With DFT-r2SCAN, we obtain for trigonal Cs2ThI6(10-10) [P-3m1, no. 164] (7.2 Å thick layer) an electron affinity of 2.33 eV. Calculations on monoclinic W5Mo(100) [C2/m, no. 12] (9.5 Å thick layer) with DFT-PBEsol (remark: doubtful: this method may have relaxed the cell to another structure than the given one) yield a surface formation energy of 4.34 J m-2. Calculations on tetragonal BaCo2N2 [I4/mcm, no. 140] with WC yield a density of states within about 0.2 eV of the Fermi energy of 0.205 states/eV per atom. With DFT-r2SCAN, we obtain for rhombohedral ordered Cs0.25Rb0.75GdSe2 [R-3m, no. 166] a formation energy from the elements of -2.00 eV atom⁻¹. Calculations on Rb2VCl4Br2 [I4/mmm] with MACE-MPA-0 (machine-learned potential) yield a C44 of 5.38 GPa, a Voigt-Reuss-Hill Poisson ratio ν_VRH of 0.259, a polycrystalline longitudinal sound velocity of 2.154 km s⁻¹, a S-wave velocity of the polycrystalline material of 1.229 km s⁻¹ and a Debye temperature Θ_D from the average sound velocity of 128.9 K. Calculations on K replacing Na (KNa) in monoclinic NaC2O2 [P21/c, no. 14] (1/8 substitution) with revPBE0 yield a calculated maximum gap around the Fermi energy of 4.838 eV and a calculated ε(lowest unoccupied) − ε(highest occupied) of 4.838 eV. With r2SCAN+SOC, we obtain for the (101) surface of Sr2Cu [I4/mcm] (5.1 Å film) (remark: doubtful: it includes the strain energy of another functional's geometry) a surface formation energy of 0.40 J m-2. Calculations on monoclinic ordered In0.2Ga0.2Al0.6As(010) [Cm, no. 8] (8.1 Å thick layer) with MS1 yield an ionization potential (IP) of 5.40 eV. Calculations on orthorhombic TaW3 [Immm, no. 71] with HISS+SOC yield a density of states within about 0.2 eV of the Fermi energy of 0.229 states/eV per atom and a Fermi velocity averaged over the Fermi surface of 8.906 10⁵ m/s. Calculations on orthorhombic AuAgCu2(110) [Pmmm, no. 47] (4.4 Å thick layer) with DFT-HSE06 (remark: doubtful) yield a work function φ of 4.84 eV. With DFT-PBEsol, we obtain for monoclinic ordered CdS0.4Se0.2Te0.4(010) [Cm, no. 8] (4.3 Å thick layer) an ionization potential (IP) of 5.66 eV. Calculations on Cr4AgZnTe4Se4 [Imm2] with r2SCAN+rVV10 (remark: doubtful: it includes the strain energy of another functional's geometry) yield a formation energy from the elements of -0.56 eV atom⁻¹. With OFR2, we obtain for neutral antisite Rh on the Ga sublattice (RhGa) in monoclinic Rh3PtGa2 [P2/m, no. 10] (24-atom supercell) a density of states within about 0.4 eV of the Fermi energy of 0.859 states/eV per atom. With DFT (LDA), we obtain for tetragonal Sn4BiTe5(110) [I4/m, no. 87] (21.1 Å thick layer) a calculated E_g of 0.00 eV. With DFT-PBEsol, we obtain for monoclinic ordered ZrGe0.5Si0.5O4 [P2/m, no. 10] a formation energy from the elements of -2.72 eV atom⁻¹. With DFT-HSE06, we obtain for the neutral H interstitial (H_i) in monoclinic ordered CdS0.25Se0.75 [C2/m, no. 12] (32-atom cell, chemical potentials of the pure elements) (remark: doubtful: it includes the strain energy of another functional's geometry) a defect formation energy of 0.79 eV. With MS1, we obtain for a neutral H vacancy (site 2 of 2) in Mg2CoH5 [P4/nmm] (32-atom cell, from the pure elements) a defect formation energy of 1.13 eV. With DFT-PBEsol, we obtain for the neutral C interstitial (C_i) in cubic U3As4 [I-43d, no. 220] (28-atom supercell) a density of states within about 0.4 eV of the Fermi energy of 2.019 states/eV per atom, a spin polarization near E_F of 72.69 %, a net μ_spin per cell of 21.77 Bohr magnetons and a maximum site-projected spin moment of 1.700 Bohr magnetons. With PET-OMat-S (machine-learned potential), we obtain for a neutral S vacancy defect (VS) (site 3 of 3) in monoclinic TiSn3S4Te4 [Cm, no. 8] (24-atom cell, chemical potentials of the pure elements) (remark: doubtful: the cell, or its vacuum, may be too small for this result) a defect formation energy of 0.18 eV. Calculations on a neutral Ni vacancy defect (VNi) in tetragonal MoPtNi2 [I4/mmm, no. 139] (32-atom supercell) with DFT-HSE06 yield a density of states within about 0.4 eV of the Fermi energy of 0.544 states/eV per atom. Calculations on P replacing S (PS) in trigonal La3Bi2S [P-3m1, no. 164] (1/4 substitution) with DFT-r2SCAN yield a density of states within about 0.4 eV of the Fermi energy of 0.321 states/eV per atom. Calculations on Cu5Ge [C2/m] with SG4 (remark: doubtful: it includes the strain energy of another functional's geometry) yield a formation energy from the elements of -0.05 eV atom⁻¹. Calculations on a neutral Ca vacancy defect (VCa) (15-fold site) in monoclinic Ca2GaAl2 [C2/m, no. 12] (30-atom supercell) with r2SCAN+SOC yield a density of states within about 0.4 eV of the Fermi energy of 0.457 states/eV per atom. With PBEsol+DMFT, we obtain for hexagonal VCo3Ni3(0001) [P63/m, no. 176] (10.0 Å thick layer) a calculated E_g of 0.00 eV.